{"compound": "Pt4Se3STe4", "system": "sheet", "method": "GLLB-SC", "electron band mass [m0]": 1.93}
{"compound": "trigonal Hf2PbSrSi6O18", "space_group": "P312", "method": "LAK", "theoretical E_gap [eV]": 4.56}